Calculated properties

the elementary step CO* -> C* + O* on the Ir(111) surface was studied in rev-vdW-DF2, where its C-O distance in the transition state (breaking bond) equals 1.82 Å, its magnitude of the transition state's imaginary frequency (rigid slab) equals 471 cm-1, its net Bader charge on the adsorbate in the transition state equals -0.90 e and its zero-point correction to the forward barrier equals -0.08 eV.
Within rev-vdW-DF2, CCCHCHCHO* → CHCHCHCC* + O* on Cu(111) is found to have a C-O distance in the transition state (breaking bond) of 2.03 Å, a magnitude of the transition state's imaginary frequency (rigid slab) of 366 cm-1, a net Bader charge on the adsorbate in the transition state of -1.46 e and a zero-point correction to the forward barrier of -0.07 eV.
the reaction CO* → C* + O* on Si-terminated hexagonal MoSi2(10-11) was studied in rev-vdW-DF2, where its C-O distance in the transition state (breaking bond) equals 1.88 Å, its magnitude of the transition state's imaginary frequency (rigid slab) equals 309 cm-1, its net Bader charge on the adsorbate in the transition state equals -2.98 e and its zero-point correction to the forward barrier equals -0.05 eV.
Within rev-vdW-DF2, the COOH* → CO* + OH* step on the Ni/Si-terminated NiSi(010) slab (bulk axes ordered b < a < c) (remark: the saddle is mainly another motion than the bond's breaking) is found to have a C-O distance in the transition state (breaking bond) of 1.42 Å, a magnitude of the transition state's imaginary frequency (rigid slab) of 74 cm-1, a net Bader charge on the adsorbate in the transition state of -0.77 e and a zero-point correction to the forward barrier of -0.04 eV.